compound, space group, case, functional, remark, result
Tl2InWO3F3, R3, -, r2SCANh, -, median photon energy hν for optical transitions 7.026 eV
BiF5Ni, "C2/c, no. 15", "S at the F position (site 1 of 3), 1 in 20", HSE, not the ground state, a 9.251 Å; b-axis length 6.667 Å; c lattice constant 8.026 Å; average of the 2 shortest interatomic distances from the doping site 2.313 Å; relative change in mean atomic volume 3.901 %
Sc3Rh, Pnma, "(010) surface, 4.2 Å film", vdW-DF2, -, E_vac − EF 2.1 eV
Al2C2NbZr3, "P3m1, no. 156", "(11-20) slab, 4.8 Å film", r²SCAN, -, E_surf 2.2 J m-2
AgLaPt4, "F-43m, no. 216", -, r²SCAN, -, DOS within ~0.4 eV of EF 0.559 states/eV per atom
Ga2GeTe, "I-42d, no. 122", -, LDA, doubtful: it includes the strain energy of another functional's geometry, ΔEf -0.2 eV atom⁻¹
Ga4Se3Te3, "Cm, no. 8", -, PET-OMAD-S (machine-learned potential), -, cell volume per atom 28 A^3/atom
Bi2Ga, "I4/mmm, no. 139", -, HSE, -, DOS within ~0.2 eV of EF 0.381 states/eV per atom; mean Fermi velocity ⟨vF⟩ 12.18 10⁵ m/s
hcp Ni, -, "substitutional Pd, 1 in 36", r2SCAN+rVV10, -, DOS within ~0.4 eV of EF 1.377 states/eV per atom; spin polarization around the Fermi energy -78.04 %; net μ_spin per cell 24.31 μ_B; largest local spin magnetic moment μ_spin 0.762 μ_B
Pt2Se8SnTa, "Pm, no. 6", "2D sheet, 2 layers", HSE06+D3(BJ), -, theoretical electronic band gap 0.0 eV
CHfN3Ti3, "Pm-3m, no. 221", "neutral N-on-C antisite defect, 32-atom cell, from the pure elements", r2SCAN+SOC, -, formation enthalpy -1.5 eV
Ag4NbPd10Ta, "Cmmm, no. 65", -, GGA-PBEsol, -, cell volume per atom 15 A^3/atom
LaO6OsRb2, "Fm-3m, no. 225", "(110) slab, 12.1 Å film", MACE-MPA-0 (machine-learned potential), -, E_surf 0.7 J m-2
CaLaZn, "I4mm, no. 107", "(100) slab, 3.6 Å film", HSE, -, E_vac − EF 2.8 eV
As2SeTe2, "R-3m, no. 166", "2D sheet, 3 layers", rVV10, -, ionization potential 5.0 eV
BrCl2HRb4, "P2/m, no. 10", "neutral Cl vacancy (site 2 of 2), 32-atom cell, from the pure elements", r2SCAN+D3(BJ)-ATM, -, formation enthalpy 4.9 eV
LaO3V, "R-3c, no. 167", "neutral vanadium-on-La antisite defect, 30-atom cell", vdW-DF-cx, not the ground state, DOS within ~0.4 eV of EF 0.495 states/eV per atom; spin polarization around the Fermi energy 90.31 %; net μ_spin per cell 13.95 μ_B; largest local spin magnetic moment μ_spin 2.358 μ_B
AgHg2InS2Se2, "Fmm2, no. 42", -, rVV10, doubtful: the gap is so narrow that the bands may be crossed or inverted, theoretical electronic band gap 0.0 eV
In6Al3GaP10, C2, -, GFN1-xTB (tight binding), -, Voigt–Reuss–Hill shear modulus 29.08 GPa; VRH Young's modulus 76.70 GPa; maximum zone-centre vibrational frequency of the computational cell 378.3 cm-1; enthalpy of mixing ΔH_mix from the I-4m2 end members In3Ga2P5 and In3Al2P5 -10.90 meV atom⁻¹; Voigt-Reuss-Hill Poisson ratio ν_VRH 0.319; Vickers hardness HV from an empirical formula 4.391 GPa
CSi7Sn2, "R3m, no. 160", "(11-20) slab, 5.8 Å film", SOGGA, doubtful: it includes the strain energy of another functional's geometry, E_surf 1.2 J m-2
InGa3S6, P1, -, GGA-PBEsol, -, cell volume per atom 22 A^3/atom
C7Mo2NbTa4, "Cm, no. 8", "Mn at the Mo position (site 1 of 2), 1 in 6", r²SCAN, -, DOS within ~0.4 eV of EF 0.362 states/eV per atom; spin polarization around the Fermi energy 2.78 %; net μ_spin per cell 3.804 μ_B; largest local spin magnetic moment μ_spin 3.346 μ_B
As2Ba4NPZn2, "Pm, no. 6", -, GGA-PBEsol, -, crystal density 5.229 g/cc; mean NN distance 2.482 Å; a 7.238 Å; b-axis length 4.254 Å; c lattice constant 9.408 Å; β angle of the conventional unit cell 106.4 deg
Cs2GaLi3O4, "Ibam, no. 72", "neutral Li vacancy (site 1 of 2), 40-atom cell", mBEEF, -, net μ_spin per cell 1 μ_B; largest local spin magnetic moment μ_spin 0.099 μ_B